Computed values

glassy InGaZnO4, O atom (bonded to 1 Ga and 2 Zn; 3.16 Å from the defect) at interstitial H (charge +1; as a hydroxyl; nearest metals Ga at 2.4 Å, Zn at 2.6 Å, Ga at 2.6 Å, Ga at 3.1 Å and Zn at 3.1 Å) | LAK on r2SCAN geometries (remark: such values missed their lab check; a learned potential made the glass) | ¹⁷O C_Q: 4.23 MHz
gaseous AlCl(NEt2), name: chloro(diethylamido)aluminium | binary-encounter-Bethe (BEB) theory on Hartree-Fock orbitals with an ωB97M-V threshold (remark: not checked against measurements) | maximum total electron-impact ionization cross section: 18.8 Å² | peak position of the electron-impact ionization cross section: 71 eV
NH3* + O* → NH2* + OH* on CoSi(100) (Co/Si termination) | harmonic transition-state theory on optB88-vdW//rev-vdW-DF2 (remark: the same calculation in rev-vdW-DF2 missed its lab check on barriers) | log10 of the reverse rate coefficient in s⁻¹ per surface site at 300 °C, for unit coverages of the reacting species: 5.6
the 180° domain wall on (10-10) in wurtzite Al0.833Sc0.083Ga0.083N, the zigzag inversion boundary IDB*, one random arrangement of 216 sites | r2SCAN+rVV10 | l_av(Al), domain interior: 1.895 Å | l_av(Sc), domain interior: 2.055 Å | l_av(Ga), domain interior: 1.950 Å | ⟨d(Al)⟩ at the DW: 1.889 Å | ⟨d(Sc)⟩ at the DW: 2.057 Å | ⟨d(Ga)⟩ at the DW: 1.949 Å